Simulation summary

CuTa5 in No. 123 was studied in HSE06, where its volume equals 17.1 Å³/atom.